DFT results

crystal	space group	functional	mean distance d<sub>avg</sub> of the 6 nearest atoms from the Na site [Å]
NaPSe<sub>2</sub>	#12	r2SCAN	3.008